We ran r2SCAN with semicore states on an O atom (bonded to 3 Ga at 1.81 to 1.95 Å) in amorphous In-Ga-Zn oxide (In:Ga:Zn = 1:4:1) (defect-free, quenched sample 7) (remark: such values missed their lab check; a learned potential made the glass) and found that its quadrupole coupling C_Q of ¹⁷O is 6.05 MHz. When a single Al adatom at an A step (with a square microfacet) of Mg(0001) is calculated with transition-state theory on r2SCAN+rVV10 (remark: this method missed its lab check on barriers; the adatom is metastable, as it's lower once it enters or rearranges the surface; the prefactor is assumed, and may be tenfold off), the rate per path of descending the step by exchange (25 °C) is 3.8e+10 s⁻¹ and the rate per path of descending the step by exchange (100 °C) is 8.9e+10 s⁻¹. We ran r2SCAN+rVV10 on a freestanding 10-cation-layer (010) slab cleaved from bulk C2/m β-Ga₂O₃ (Miller indices based on a 12.2 × 3.0 × 5.8 Å unit cell, replacement of 3 O with 2 N, 2 such per 69 Å² cell on each surface) (remark: not checked against measurements; it may have no barrier to the lower form; only metastable) and found that its surface energy (mean of both faces, relative to the crystal and free NH3 and H2O at 0 K) is 3.47 J/m2, its energy relative to the bulk β (C2/m) phase and free NH3 and H2O at 0 K is 749.3 meV per cation, its energy change from the bare film (per 3 O replaced by 2 N, taking up NH3 and giving off H2O, negative if favorable) is 3.650 eV, its energy above the lowest structure found for this film is 10 meV per cation and its magnitude of the difference between its faces' vacuum levels is 0.03 eV. We ran PBEsol ΔSCF on r2SCAN+rVV10 geometries on a Sn atom (in C5H14NOSn; bonded to O, C and N, and to 2 O of the surface) of the adsorbed product of the step O-Sn(iPr)(NMe2)2* + H2O → O-Sn(iPr)(NMe2)(OH)* + HNMe2 (earlier: Sn(iPr)(NMe2)3 binds at O-H and loses NMe2 as HNMe2) on ZnO(0001) (wurtzite, hydroxylated, 5.6 bridging OH/nm²) (adsorbed at a surface density of 0.92 × 10¹⁴ per cm²) (remark: not checked against measurements; the slab has an unscreened polarization field; the product may have lower forms) and found that its core-level Sn 3d5/2 binding-energy shift (relative to Sn bonded to 3 N and C in gaseous Sn(iPr)(NMe2)3) is -1.99 eV. When lanthanum diffusion by exchange with a vacancy in Ni₂Si (dinickel silicide) (Pnma) (Ni-substitutional, in a pair with V_Ni, axes chosen so that c > a > b) is calculated with RPBE on r2SCAN geometries (remark: not checked against measurements; the host rearranges differently round the pair and the lone vacancy; in the lowest pair an atom of Si has filled the Ni vacancy and left its own site empty), the solute-vacancy binding energy (positive if they attract) is 1.32 eV. When an O atom (bonded to 1 In and 3 Zn; 3.84 Å from the defect) at an O vacancy (charge +2; the missing O was bonded to 1 In and 3 Zn; nearest metals Zn at 2.3 Å, In at 2.4 Å, Zn at 2.8 Å, Zn at 2.9 Å and Zn at 3.0 Å) in amorphous In-Zn oxide (In:Zn = 1:2) is calculated with LAK on r2SCAN geometries (remark: such values missed their lab check; a learned potential made the glass; the sign means little, as η is near 1), the quadrupole coupling C_Q of ¹⁷O is 1.31 MHz. We ran r2SCAN molecular dynamics on the recoil ejection of Hf from the surface of m-HfO₂(1̄11) (bare, then O exchanged for 2 Cl, 0.8/nm²) (kick along the outward normal to the Hf atom, which has 5 Hf-O and 2 Hf-Cl bonds to the surface and lies 1.77 Å below the highest atom, 1.31 nm² cell at 0 K, one trajectory after a recoil of 25.53 eV, the departing fragment being the kicked atoms with any ligands that hung on them, less any that have broken away) and found that its kinetic energy of the departing fragment along the normal (at 107.06 fs) is 2.12 eV, its kinetic energy of the departing fragment along the normal (at 143.96 fs) is 1.29 eV and its kinetic energy of the departing fragment along the normal (at 184.58 fs) is 2.28 eV. We ran r2SCAN+rVV10 on the etch step (*O)SiF3 + HF(g) + NH3(g) → *OH + NH3(g) + SiF4(g) (HF breaking the last Si-O back bond, with NH3 as the proton's relay; once the site has reacted with 2 HF) on (101) surface of α-cristobalite SiO₂ with 4.9 fluorine atoms per square nanometer (computational cell spanning 1.63 nm² in the surface plane) (remark: not checked against measurements) and found that its reaction energy (from the separated reactants to the separated products) is -0.18 eV, its reaction energy (from the separated reactants to the adsorbed products, before desorption) is -1.42 eV and its desorption energy of both gaseous products is 1.24 eV. When an O atom (bonded to 1 In and 2 Ga; 2.38 Å from the defect) at interstitial H (charge -1; as H on metal; nearest metals In at 1.8 Å, Ga at 2.3 Å, Ga at 2.5 Å, In at 3.0 Å and In at 3.1 Å) in amorphous In-Ga-O with In:Ga = 1:2 is calculated with r²SCAN (remark: not checked against measurements; a learned potential made the glass; usually not the lowest form at this charge; without the cell's charged background, about 0.2 eV higher per unit of positive charge; with the core hole its sign may differ), the initial-state O 1s binding-energy shift (relative to its element's mean in the defect-free film) is -0.09 eV and the initial-state O 1s binding-energy shift (relative to the same atom without the defect) is -0.24 eV. We ran DD-r2SCAN on Al on Si's site next to interstitial F in 4H-SiC (P63mc) (on the hexagonal site of Si, net spin 1 μB at charge -1 and 0 μB at charge -2) (remark: one charge is never the lowest (negative U); the pair isn't bound at some charges; such values missed their lab check) and found that its effective phonon energy (charge -1, along the -1/-2 configuration coordinate) is 37 meV, its relaxation energy (charge -2, from the geometry of charge -1) is 1.17 eV, its Huang Rhys factor (charge -2, from the geometry of charge -1) is 19, its effective phonon energy (charge -2, along the -1/-2 configuration coordinate) is 59 meV and its emission width at 0 K (electron capture at charge -1) is 0.59 eV. When Sc in place of one Al atom 4.0 Å below the Al-terminated Al3Ta(110) surface is calculated with r2SCAN+rVV10 on rescaled rev-vdW-DF2 geometries (remark: the same calculation in rev-vdW-DF2 missed its lab check on pure metals), the substitution energy (Sc taken from solid Sc, Al returned to solid Al) is 0.83 eV. When zirconium diffusion by exchange with a vacancy in AlOs (Pm3̄m) (starting from an Zr_Os–V_Os pair, whose minimum-energy arrangement puts Zr on the Al sublattice) is calculated with RPBE on r2SCAN geometries (remark: not checked against measurements; an upper bound; activation energies built on it missed their lab check), the migration barrier (in all three dimensions) is 3.13 eV and the top of the highest hop in which the guest moves (above the lowest guest-vacancy pair) is 1.59 eV. When interstitial H in amorphous In-Sn-Zn oxide (In:Sn:Zn = 1:1:1) (mean over samples) is calculated with HSE06 + transition-state theory with r2SCAN prefactors (remark: a learned potential made the glass; the activation energy is too high, to judge by measurements on In-Ga-Zn oxides), the log10 of the defect's diffusivity in cm²/s (charge +1, at 100 °C) is -19.3, the log10 of the defect's diffusivity in cm²/s (charge +1, at 200 °C) is -15.6, the log10 of the defect's diffusivity in cm²/s (charge +1, at 300 °C) is -13.2 and the log10 of the defect's diffusivity in cm²/s (charge +1, at 400 °C) is -11.5. We ran HSE06//r2SCAN+rVV10 on the reaction 1/2 I2(g) → I(surface) on originally adsorbate-free Si(100) with buckled dimer rows in p(2×2) order, with 3.4 I nm⁻² added by adsorption (simulation cell with a 1.18 nm² cross-section parallel to the surface) (remark: r2SCAN+rVV10 missed its lab check on metals) and found that its mean reaction energy (from zero up to this coverage) is -1.83 eV and its mean reaction energy (from 1.7 per nm² up to this coverage) is -1.81 eV. When dissolved Zn in IrO2 (P42/mnm) (rich limits set by the pure elements or spontaneous vacancies, ignoring other compounds) is calculated with PBEsol on r2SCAN geometries (remark: the same calculation in r2SCAN missed its lab check; this route is in doubt), the equilibrium activation energy of diffusion by Ir vacancies, from its most stable site (Ir-rich) is 7.11 eV and the equilibrium activation energy of diffusion by Ir vacancies, from its most stable site (O-rich) is 4.46 eV. When the oxygen-tin pair (Oᵢ–Sn_{In}) in InGaZnO₄ (IGZO) (P2/m) (cations ordered, In site, first shell of 6 O with mean distance 2.19 Å, m_tot = 1 μB at q = 0 and 0 μB at q = -1) is calculated with r²SCAN (remark: one charge is never the lowest (negative U); a lower electronic state was found; it has rearranged away from the named sites; the pair isn't bound at some charges; such values missed their lab check), the relaxation energy (charge 0, from the geometry of charge -1) is 0.77 eV and the relaxation energy (charge -1, from the geometry of charge 0) is 1.73 eV.